## Bi2Sn2O7 (P212121)
r2SCAN results
cell volume per atom: 14.0 Å3/atom

## C4H2B3N3 (R3m)
the study of doping limits (r²SCAN+rVV10, against HSE06's band edges) results
p-type doping limit above the VBM: -1.43 eV
upper limit of the Fermi level under n-type doping, measured down from the CBM: 0.27 eV

## triclinic Ti8N7 (#2)
r2SCAN results
cell volume per atom: 10.1 Å3/atom

## tetragonal ordered Mg0.5Cd0.5SnAs2 (#82)
HSEsol results
cell volume per atom: 27.2 Å3/atom

## TlDy4In3Se8 (P-6m2)
r²SCAN+rVV10 results
remark: 4f levels left out
calculated VBM–CBM gap: 0.91 eV

## rhombohedral AlBe8Cu2Co (#160)
r2SCAN results
D_calc: 4.47 g/cm3
E_hull (compound itself excluded from the hull): 33 meV/atom
atomization energy per atom: 4.08 eV per atom
D(EF): 0.19 per eV per atom

## cubic KCsO (#198)
r²SCAN+rVV10 results
cell volume per atom: 26.1 Å3/atom

## Ni12Au2HgSn5 (Fmm2), (010) surface
r2SCAN results
ΔE_O* (r2SCAN): 2.43 eV
r2SCAN Ead(OOH): 4.17 eV
atomic oxygen adsorption energy minus OOH adsorption energy from the r²SCAN meta-GGA: -1.74 eV